At the DD-PBE0 on HSE06 geometries level, cobalt on the zinc site (Co_{Zn}) in ZnO (charge +1, spin 2, about Cs symmetry, nucleus: Zn with 4 O at 1.96 to 2.03 Å, 3.23 Å from the atom with the most spin, mean of 2 alike) shows a quadrupole coupling eQVzz/h of ⁶⁷Zn of 9.85 MHz and a net spin on the atom (in its Voronoi cell) of 0.004 electrons.
According to HSE, the vacancy-hydrogen pair (V_{Ga}–H_{i}) in InGaZnO4 [P2/m, #10] (Ga and Zn ordered in rows, charge -1, spin 1/2, about C1 symmetry, nucleus: Zn with 4 O at 1.96 to 2.00 Å, 2.0 Å from the atom with the most spin) (remark: this charge is never the stable one) has a quadrupole coupling eQVzz/h of ⁶⁷Zn of 10.7 MHz, a field-gradient asymmetry η of 0.58, a net spin on the atom (in its Voronoi cell) of 0.002 electrons, a net s spin on the atom (in its PAW sphere) of -0.004 electrons, a net p spin on the atom (in its PAW sphere) of -0.005 electrons and a net d spin on the atom (in its PAW sphere) of 0.011 electrons.